Computed values

Si(111), with one H on each top Si atom, ordered monolayer of the alkene C14H28 (Si-H* + R-CH=CH2 → Si-CH2CH2R*, R = dodecyl) by BEEF-vdW on rev-vdW-DF2 geometries (remark: this kind of calculation missed its lab check) => packing density with the lowest energy per molecule (out of 3.13, 3.91 and 5.21) 3.13 molecules/nm²
pristine TiN(100), ordered monolayer of the amine C8H19N (R-NH2 → RNH2*, R = octyl) by optB88-vdW on rev-vdW-DF2 geometries (remark: this kind of calculation missed its lab check) => packing density with the lowest energy per molecule (out of 3.2, 3.74 and 4.48) 3.20 molecules/nm²
bare Cu(111), ordered monolayer of the thiol C4H10S (R-SH → RS* + ½ H2, R = butyl) by r2SCAN+rVV10 on rev-vdW-DF2 geometries (remark: this kind of calculation missed its lab check; without the metal adatoms that real thiolates bind) => packing density with the lowest energy per molecule (out of 3.64, 4.55 and 5.21) 3.64 molecules/nm²
TiO2(101) (anatase, clean surface), ordered monolayer of the thiol C10H5F17S (R-SH → RS* + H*, R = 1H,1H,2H,2H-perfluorodecyl, H* on a surface anion) by optB88-vdW on rev-vdW-DF2 geometries (remark: this kind of calculation missed its lab check; at one density or more, protons moved, so the layer isn't quite the equation's product) => packing density with the lowest energy per molecule (out of 2.07, 2.58 and 3.45) 2.58 molecules/nm²
bare monoclinic HfO2(001) substrate, ordered monolayer of the sulfonic acid C8H18O3S (R-SO3H → RSO3* + H*, R = octyl, H* on a surface anion) by r2SCAN+rVV10 on rev-vdW-DF2 geometries (remark: this kind of calculation missed its lab check; at one density or more, includes a rearrangement of the surface) => packing density with the lowest energy per molecule (out of 2.53 and 3.79) 2.53 molecules/nm²
unmodified tantalum (110), ordered monolayer of the phosphonic acid C10H6F17O3P (R-PO(OH)2 → RPO3H* + ½ H2, R = 1H,1H,2H,2H-perfluorodecyl) by BEEF-vdW on rev-vdW-DF2 geometries (remark: this kind of calculation missed its lab check) => packing density with the lowest energy per molecule (out of 2.61, 3.26 and 3.72) 2.61 molecules/nm²
pristine Cu2O(111), ordered monolayer of the sulfonic acid C12H26O3S (R-SO3H → RSO3* + H*, R = dodecyl, H* on a surface anion) by rev-vdW-DF2 (remark: this kind of calculation missed its lab check; a non-stoichiometric surface may be more stable; at one density or more, not every molecule is bonded to the surface; at one density or more, protons moved, so the layer isn't quite the equation's product; at one density or more, includes a rearrangement of the surface) => packing density with the lowest energy per molecule (out of 3.23 and 4.84) 3.23 molecules/nm²
α-quartz SiO2(0001) with a surface concentration of geminal silanols of 9.7 × 10¹⁴ cm⁻², ordered monolayer of the silanetriol C12H25F3O3Si (O-H* + R-Si(OH)3 → O-Si(OH)2R* + H2O, R = 12,12,12-trifluorododecyl) by rev-vdW-DF2 (remark: this kind of calculation missed its lab check; the silanes aren't cross-linked; at one density or more, includes a rearrangement of the surface) => packing density with the lowest energy per molecule (out of 3.25 and 4.87) 3.25 molecules/nm²
β-Si3N4(0001) terminated with 6.0 OH nm⁻² and 6.0 NH nm⁻², ordered monolayer of the silanetriol C11H26O4Si (O-H* + R-Si(OH)3 → O-Si(OH)2R* + H2O, R = 11-hydroxyundecyl) by optB88-vdW on rev-vdW-DF2 geometries (remark: this kind of calculation missed its lab check; the silanes aren't cross-linked) => packing density with the lowest energy per molecule (out of 2 and 4) 2.00 molecules/nm²
unmodified ruthenium (0001), ordered monolayer of the phosphonic acid C8H19O3P (R-PO(OH)2 → RPO3H* + ½ H2, R = octyl) by rev-vdW-DF2 (remark: this kind of calculation missed its lab check) => packing density with the lowest energy per molecule (out of 3.17, 3.97 and 4.54) 4.54 molecules/nm²
hydroxylated α-Al2O3(0001) (15.3 bridging OH/nm²), ordered monolayer of the aminosilane C8H21NSi (O-H* + R-SiMe2(NMe2) → O-SiMe2R* + HNMe2, R = butyl) by rev-vdW-DF2 (remark: this kind of calculation missed its lab check) => packing density with the lowest energy per molecule (out of 2.04, 2.56 and 3.41) 2.56 molecules/nm²
unmodified gold (111), ordered monolayer of the phosphonic acid C6H7O3P (R-PO(OH)2 → RPO3H* + ½ H2, R = phenyl) by r2SCAN+rVV10 on rev-vdW-DF2 geometries (remark: this kind of calculation missed its lab check; without the herringbone reconstruction) => packing density with the lowest energy per molecule (out of 3.43, 3.92 and 4.58) 4.58 molecules/nm²